At the DFT-HSE06 level, Cu3AsSe4 (Pm) (on the lattice of Cu3AsS4) shows a calculated band gap Eg of 0.0 eV. In the lab, unstrained Cu3AsSe4 (I-42m) shows a band gap of 0.88 eV (298 K).
According to DFT (LDA), Pb4MgSeTe4 (I4/mmm) (on the lattice of Pb4CdSeTe4) has a calculated band gap Eg of 0.9 eV.
At the DFT-r2SCAN level, Cu4I3Cl (P-43m) (-1.5% biaxial strain in the (001) plane, other dimensions held) shows a calculated band gap Eg of 1.4 eV.
According to TM, Ir₃SiO₈ (Immm) (using the Ir₃RuO₈ cell parameters) has a calculated band gap Eg of 0.0 eV.
At the r²SCAN+D3(BJ) level, Nb₂TiN₃ (Immm) (+1.5% (100) biaxial strain) shows a calculated band gap Eg of 0.0 eV.
According to HSEsol, Sr₂GaSiN (P2₁/m) has a calculated band gap Eg of 0.6 eV.
At the SCAN0 level, Ba₂SH₂ (I4/mmm) (using the Ra₂SH₂ cell parameters) shows a calculated band gap Eg of 4.2 eV.
At the PBEsol+DMFT level, Ti₃TaC₂N₂ (R3̄m) shows a calculated band gap Eg of 0.0 eV.
At the DFT-HSE06 level, CrSbBi (C2/m) (using the MoSbBi cell parameters) shows a calculated band gap Eg of 0.0 eV.
At the DFT-HSE06 level, Zr2WS2Se4 (P3m1) shows a calculated band gap Eg of 0.0 eV.
At the MS-PBEl level, Ti₂NbRuN₄ (P6̄m2) shows a calculated band gap Eg of 0.0 eV.
According to BLYP, SrPdCu₄ (P6̄m2) (-1.5% (0001) biaxial strain) has a calculated band gap Eg of 0.0 eV.
According to WC, AlB2-type TiB₂ (+3.38% [11̄00]/[112̄0] shear strain) has a calculated band gap Eg of 0.0 eV. Experimentally, unstrained TiB2 (P6/mmm) has a band gap of 0 eV (a metal, no gap).
At the DFT (LDA) level, Ga₈Te₃Se₅ (P3m1) shows a calculated band gap Eg of 0.3 eV.
At the rev-vdW-DF2 level, P₂S₃ (Pnma) shows a calculated band gap Eg of 0.8 eV.
According to DFT-HSE06, Ga₄AlB₃N₈ (Pmm2) has a calculated band gap Eg of 4.1 eV.